Simulation summary

[HSE06 on r2SCAN geometries] amorphous InGaZnO4 quenched at 270 K/ps, O atom (bonded to 1 In, 2 Ga and 1 Zn; to 1 In, 1 Ga and 1 Zn without the defect; 3.20 Å from the defect) at an O vacancy (charge 0; the missing O was bonded to 1 In, 1 Ga and 2 Zn; nearest metals Zn at 1.7 Å, Zn at 1.7 Å, Ga at 1.7 Å, In at 2.4 Å and In at 3.4 Å) (remark: such values missed their lab check; a learned potential made the glass; includes a lasting rearrangement of the glass): ¹⁷O NMR quadrupolar coupling parameter C_Q = 2.87 MHz